crystal, space group, system, method, substitution energy [eV]
Ag4SnBi, F-43m, "Sb_Bi center, 1/4 substitution", HSE06, 0.22